DFT (PBEsol) run on lithium scandium telluride (LiScTe4) [P21/c, No. 14] finished: lowest zone-center optical phonon frequency (negative if imaginary) = 28.61 1/cm
PET-OMAD-S+D3(BJ) (machine-learned potential) run on Ga5P2As3 [Imm2] finished: lowest zone-center optical phonon frequency (negative if imaginary) = 60.46 1/cm
PET-OMat-S+D3(BJ) (machine-learned potential) run on GeSb4SnTe8 [Cm, No. 8] finished: lowest zone-center optical phonon frequency (negative if imaginary) = 35.57 1/cm
DFT (PBEsol) run on CSiTi2 [Pmc21, No. 26] finished: lowest zone-center optical phonon frequency (negative if imaginary) = 208.1 1/cm
MACE-MPA-0 (machine-learned potential) run on indium copper oxide (InCu3O2) [R-3m, No. 166] (remark: doubtful: it relaxed to a cell whose proportions differ from the given one's by over 8%) finished: lowest zone-center optical phonon frequency (negative if imaginary) = 37.51 1/cm
MACE-MPA-0 (machine-learned potential) run on Zr2PbSi [Pmn21] finished: lowest zone-center optical phonon frequency (negative if imaginary) = 62.33 1/cm
MACE-MPA-0 (machine-learned potential) run on PtNi6 intermetallic [C2/m, No. 12] finished: lowest zone-center optical phonon frequency (negative if imaginary) = 100.2 1/cm
PET-OMAD-S+D3(BJ) (machine-learned potential) run on magnesium mercury iodide (MgHgI4) [P21/m, No. 11] finished: lowest zone-center optical phonon frequency (negative if imaginary) = 17.23 1/cm
DFT (PBEsol) run on Mg2SnSiN4 [I-4] finished: lowest zone-center optical phonon frequency (negative if imaginary) = 225.7 1/cm
Stillinger-Weber (force field) run on STe2Zn3 [I-4m2, No. 119] finished: lowest zone-center optical phonon frequency (negative if imaginary) = 74.92 1/cm
DFT (PBE) run on GePtSiTi [Pmc21, No. 26] finished: lowest zone-center optical phonon frequency (negative if imaginary) = 80.98 1/cm
PET-OMat-S (machine-learned potential) run on europium tin nitride (EuSnN2) [P3m1, No. 156] finished: lowest zone-center optical phonon frequency (negative if imaginary) = 76.96 1/cm
PET-MAD-S 1.6 (machine-learned potential) run on AsCd2Cl [P3m1, No. 156] finished: lowest zone-center optical phonon frequency (negative if imaginary) = 34.50 1/cm
PET-MAD-S 1.6 (machine-learned potential) run on GePdPtSi [P21/m, No. 11] finished: lowest zone-center optical phonon frequency (negative if imaginary) = 62.21 1/cm
SevenNet-0 (machine-learned potential) run on Al2As3Ga3Sb2 [I-4m2, No. 119] finished: lowest zone-center optical phonon frequency (negative if imaginary) = 45.02 1/cm
SevenNet-0 (machine-learned potential) run on PtNiAl3 intermetallic [P3m1, No. 156] finished: lowest zone-center optical phonon frequency (negative if imaginary) = 109.9 1/cm
PET-OMAD-S (machine-learned potential) run on tantalum niobium carbide (TaNbC2) [P-6m2, No. 187] finished: lowest zone-center optical phonon frequency (negative if imaginary) = 173.6 1/cm
optB88-vdW run on GeSiW [I4mm, No. 107] finished: lowest zone-center optical phonon frequency (negative if imaginary) = 169.0 1/cm
SevenNet-l3i5 (machine-learned potential) run on molybdenum chromium nitride (Mo3CrN4) [P-3m1, No. 164] finished: lowest zone-center optical phonon frequency (negative if imaginary) = -47.93 1/cm
MACE-MPA-0 (machine-learned potential) run on FePdAs2Se2 [P21] finished: lowest zone-center optical phonon frequency (negative if imaginary) = 90.18 1/cm
PET-MAD-S 1.6 (machine-learned potential) run on Ta2AsP [P-6m2] finished: lowest zone-center optical phonon frequency (negative if imaginary) = 142.2 1/cm
DFT (PBEsol) run on Mn2ZnAl intermetallic [P4/mmm, No. 123] finished: lowest zone-center optical phonon frequency (negative if imaginary) = 178.2 1/cm
MACE-MPA-0 (machine-learned potential) run on zirconium molybdenum iridium silicide (ZrMoIr2Si2) [Pmc21, No. 26] finished: lowest zone-center optical phonon frequency (negative if imaginary) = 88.68 1/cm
SevenNet-0 (machine-learned potential) run on C2HfSi [P3m1, No. 156] finished: lowest zone-center optical phonon frequency (negative if imaginary) = 156.4 1/cm